Simulation summary

r²SCAN gives an O atom (of a hydroxyl; neighbours Zn at 2.02 Å (which has 5 O), Zn at 2.19 Å (4 O), In at 2.21 Å (5 O); H at 0.978 Å; 0.98 Å from the defect) at interstitial H (charge +1; as a hydroxyl; nearest metals Zn at 2.3 Å, Ga at 2.5 Å, In at 2.7 Å, Zn at 2.8 Å and Ga at 3.0 Å) in amorphous InGaZnO_x (In/Ga/Zn molar ratio 1/2/1) (remark: such values missed their lab check; a learned potential made the glass; includes a lasting rearrangement of the glass) a ¹⁷O quadrupolar coupling constant C_Q of -5.42 MHz and a quadrupole asymmetry parameter η of 0.73.